## ZrPtS2Se2, sheet
DFT (PBEsol) results
remark: doubtful
CBM depth below vacuum: 5.19 eV

## WO2, sheet
DFT (r2SCAN) results
CBM depth below vacuum: 5.12 eV

## Mo2S3Se, sheet
MS2 results
remark: doubtful
CBM depth below vacuum: 3.97 eV

## VSeTe, sheet, +1% biaxial strain in its plane
DFT (PBEsol) results
CBM depth below vacuum: 5.18 eV

## HfSSe, freestanding sheet
r2SCAN+rVV10 results
CBM depth below vacuum: 5.01 eV

## ordered GaSe0.5S0.5, freestanding sheet
WC results
CBM depth below vacuum: 3.81 eV

## PtHf2S5Se, freestanding sheet
DFT (PBEsol) results
remark: doubtful
CBM depth below vacuum: 4.91 eV

## SnTiTeSSe2, freestanding sheet, isotropic in-plane strain of +2%
DFT (PBEsol) results
CBM depth below vacuum: 5.58 eV

## PbMgO2, freestanding sheet
DFT (PBEsol) results
remark: doubtful
CBM depth below vacuum: 1.68 eV

## B2PN, freestanding sheet
DFT (PBE) results
CBM depth below vacuum: 3.18 eV

## WS2, sheet, +1.2% biaxial strain in its plane
DFT (PBE) results
CBM depth below vacuum: 4.00 eV

## GeSc2Te4, freestanding sheet
DFT (PBEsol) results
CBM depth below vacuum: 4.55 eV

## PtSSe, sheet, +1.6% biaxial strain in its plane
DFT (PBEsol) results
remark: doubtful
CBM depth below vacuum: 4.21 eV

## SbInSe2Te, freestanding sheet, isotropic in-plane strain of +1%
PBE+D3 results
CBM depth below vacuum: 5.04 eV

## Sb2SeTe2, freestanding sheet, -1.5% uniaxial strain along the shortest lattice vector
PBE0@PBE results
remark: doubtful
CBM depth below vacuum: 3.74 eV

## gallium selenide, freestanding sheet, using the GaTe cell parameters
PBE+D3(BJ) results
CBM depth below vacuum: 4.41 eV

## ZrS2, sheet
DFT (r2SCAN) results
CBM depth below vacuum: 5.23 eV

## ordered Sn0.5Ge0.5Bi2Te4, freestanding sheet
DFT (PBE) results
CBM depth below vacuum: 4.30 eV

## Bi2SSeTe, freestanding sheet, isotropic in-plane strain of -0.75%
DFT (PBEsol) results
remark: doubtful
CBM depth below vacuum: 4.59 eV

## ordered Hf0.5Zr0.5S2, freestanding sheet, +1.2% uniaxial strain along the shortest lattice vector
DFT (LDA) results
CBM depth below vacuum: 5.50 eV

## MoSeTe, sheet
WC results
remark: doubtful
CBM depth below vacuum: 4.24 eV

## gallium telluride, freestanding sheet, isotropic in-plane strain of +0.8%
hybrid DFT (HSE06) results
CBM depth below vacuum: 3.65 eV

## antimony(III) telluride, freestanding sheet
PBE+D3 results
CBM depth below vacuum: 4.09 eV

## GeSe, sheet, on the lattice of GeS
DFT (PBE) results
remark: doubtful: it relaxed to a cell whose proportions differ from the given one's by over 8%
CBM depth below vacuum: 3.66 eV